| Formula | Space group | Case | Functional | Remark | Electron effective mass m* [m_e] | experiment |
|---|---|---|---|---|---|---|
| ordered Mg0.4Zn0.6O | R3m, no. 160 | -2% uniaxial strain along [0001] | vdW-DF-cx | - | 0.22 | - |
| YSc2GaN4 | P4/mmm, no. 123 | -1.5% biaxial strain in the (001) plane | DFT-PBE | doubtful: the gap is so narrow that the bands may be inverted | 0.19 | - |
| ordered Sn0.5Ge0.5S | R3m, no. 160 | - | DFT-PBE | - | 0.22 | - |
| InAlN2 | Cm | +3.6% uniaxial strain along [010] | PBE+D3 | - | 0.17 | - |
| Na2TaNbO6 | Fm-3m, no. 225 | - | GLLB-SC | - | 0.53 | - |
| ScInYGaN4 | P2/m | -0.8% uniaxial strain along [100] | GLLB-SC | - | 0.12 | - |
| Ca2AlVO6 | Fm-3m, no. 225 | at 6 GPa | DFT (r2SCAN) | doubtful | 1.23 | - |
| ordered Ge0.25Si0.75O2 | C2, no. 5 | +2% biaxial strain in the (001) plane, other dimensions held | rev-vdW-DF2 | - | 0.58 | - |
| Cs2LiInCl6 | R-3m | - | DFT (r2SCAN) | - | 0.83 | - |
| CsPbBrCl2 | P4/mmm, no. 123 | -3% biaxial strain in the (100) plane, other dimensions held | DFT (LDA) | - | 0.14 | - |
| YCuSe2 | P2_1/c, no. 14 | - | BLYP | - | 0.26 | - |
| CuAlI3Br | Cm | - | DFT (LDA) | - | 0.61 | - |
| KTlAl2F8 | Cmmm | - | DFT-PBEsol | - | 0.74 | - |
| ordered Ge0.125Si0.875C | P3m1, no. 156 | -2.25% uniaxial strain along [0001], other dimensions held | DFT-PBE | - | 0.34 | - |
| Li2TaNbO6 | R3, no. 146 | at 5 GPa | DFT-PBE | doubtful | 3.87 | - |
| Mg2TiGeO6 | R3, no. 146 | +1.2% biaxial strain in the (0001) plane | DFT-PBEsol | - | 1.32 | - |
| ordered W0.25Mo0.75S2 | Pmm2, no. 25 | +1% biaxial strain in the (010) plane | PBE+D3(BJ) | doubtful | 0.70 | - |
| ZnCdIn4Se8 | C2, no. 5 | +1% uniaxial strain along [001] | DFT-PBEsol | - | 0.10 | - |
| HfZrSeS3O2 | - | atomically thin sheet, -2% biaxial strain in its plane | GLLB-SC | - | 0.86 | - |
| Ca2WTeO8 | I-4, no. 82 | -2% biaxial strain in the (100) plane | DFT (r2SCAN) | - | 1.19 | - |
| Ga2InP3 | P3m1 | -1.5% biaxial strain in the (0001) plane | GLLB-SC | - | 0.12 | - |
| Sc3InAlN5 | R3m, no. 160 | - | r2SCAN+rVV10 | - | 0.49 | - |
| beta-tridymite SiO2 | - | +1.2% biaxial strain in the (0001) plane | DFT-PBEsol | - | 0.58 | SiO2 (amorphous): electron mass 0.5 m_e (film, tunnelling effective mass, thermally grown thin oxide, Fowler-Nordheim tunnelling) |
| WMoO6 | P21/m | - | r2SCAN+rVV10 | - | 0.52 | - |